## VPt₃Se₅Te₃ [P3m1]
r2SCAN+D3(BJ) results
density of states within about 0.4 eV of the Fermi level: 0.341 states/eV per atom
spin polarisation near the Fermi level: 49.94 %
largest spin moment on one atom: 1.914 μB

## Nb12MoAl3 [Pmmm], neutral Al vacancy (site 1 of 2), 32-atom cell, from the pure elements
PBEsol results
formation energy: 4.25 eV

## beta-FeB₄O₇, Cu_{Fe} center, substituted fraction x = 1/4
r2SCAN+rVV10 results
remark: doubtful: the run may have ended in a false, metastable or unconverged electronic or spin state
substitution energy: 0.76 eV

## Ta4Ag7PdCu4 [I4mm]
EAM (force field) results
remark: doubtful: it relaxed to a cell whose proportions differ from the given one's by over 8%
volume: 16.0 Å³/atom

## Cs₄RuO₄ [I4/m], (001) surface plane, 8.8 Å thick layer
HSE06 results
remark: not the ground state
net magnetic moment: 0.22 μB/atom

## KPbF2Br [Cmcm], (100) surface, 11.9 Å film
PET-MAD-S 1.6 (machine-learned potential) results
surface energy: 0.34 J/m2

## FrTl2In [P21/m], neutral Tl interstitial, 32-atom cell
PBEsol results
density of states within about 0.4 eV of the Fermi level: 0.480 states/eV per atom

## In₂BiSe₄ [Imma]
r²SCAN results
density of states within about 0.4 eV of the Fermi level: 0.255 states/eV per atom

## KSnFI₂ [P2₁/m], two-dimensional (2D) nanosheet, 2 layers thick
LDA results
ionization energy: 5.70 eV

## Sc₃Fe₄Ge₂Si₂ [Immm], neutral Sc_{Ge} center, 33-atom simulation cell
vdW-DF2 results
remark: not the ground state
density of states within about 0.4 eV of the Fermi level: 0.922 states/eV per atom
spin polarisation near the Fermi level: -30.95 %
net spin moment of the cell: 15.91 μB
largest spin moment on one atom: 1.591 μB

## Au₂SnBi [Pmmn], (100) surface plane, 11.0 Å thick layer
r2SCAN+SOC results
remark: doubtful
density of states within about 0.2 eV of the Fermi level: 0.413 states/eV per atom

## 4H-ZnS, Cr_{Zn} center (site 1 of 2), substituted fraction x = 1/16
HSE06 results
remark: doubtful
computed widest gap near the Fermi level: 1.756 eV
experiment: undoped ZnS (4H, P63mc): band gap 3.85 eV

## Mg₅TiIr₆ [Immm], (001) surface plane, 6.5 Å thick layer
PBEsol results
surface energy: 1.93 J/m2

## SrLa5In4 [P4/mmm], (110) surface, 11.0 Å film
optPBE-vdW results
work function: 3.22 eV

## ordered In₀.₅Ga₀.₅P [R3̄m], Hg_{In} center, substituted fraction x = 1/8
HSE06 results
remark: doubtful
net spin moment of the cell: 0.000 μB
largest spin moment on one atom: 0.000 μB

## AuCu4In [F-43m], Ge substituting for In, 1 in 4
r²SCAN results
density of states within about 0.4 eV of the Fermi level: 0.344 states/eV per atom